Simulation summary

We ran GFN1-xTB (tight binding) on ordered MoS₀.₅Se₁.₅ (Imm2) (remark: doubtful: it relaxed to a cell whose proportions differ from the given one's by over 8%) and found that its mean atomic volume is 20 Å^3/atom.
When Zr3Ti3C2N4 (Cm) is calculated with DFT (PBEsol), the theoretical energy band gap is 0.0 eV.
When Nb2TaPdSi4 (Pm) is calculated with DFT (PBEsol), the theoretical energy band gap is 0.0 eV.
We ran DFT (PBEsol) on eta-Cu₂In and found that its crystal density is 9.119 g/cm3, its nearest-neighbor distance averaged over all atoms is 2.570 Å, its a-axis lattice constant is 4.387 Å, its length of lattice vector c is 5.286 Å and its Cu-site bond distance averaged over the first neighbor shell is 2.784 Å. When it is measured, a = 4.29 Å (NiAs type, room-temperature phase).